Simulation summary

We ran one-shot HSE06 on r2SCAN+rVV10 orbitals and geometries on a polar o-phase (Pca21) HfO2 (011) film with 6 layers of metal ions and vacuum on both sides (polar c axis, bare surfaces) (remark: this method missed its lab check; it may have no barrier to the lower form; only metastable; the k-mesh can miss a band edge) and found that its IE from the bulk valence band edge (P⁺ face) is 6.77 eV and its bulk-referenced ionization potential of the negatively polarized surface is 8.09 eV.
When a free-standing (112) film of 8 cation layers cut from tetragonal (P42/nmc) ZrO2 (indexed on a 3.6 × 3.6 × 5.2 Å cell, with 1 × (3 O replaced by 2 N) on each face per 37 Å² cell) is calculated with one-shot HSE06 on r2SCAN+rVV10 orbitals and geometries (remark: not checked against measurements; it may have no barrier to the lower form; only metastable; the k-mesh can miss a band edge), the ionisation energy on the higher-vacuum-level side is 5.98 eV, the ionisation energy on the lower-vacuum-level side is 5.80 eV, the electron affinity χ on the side with the higher vacuum level is 1.39 eV, the electron affinity relative to the lower of the film's two vacuum levels is 1.21 eV and the calculated band-gap energy (counting any surface states) is 4.59 eV.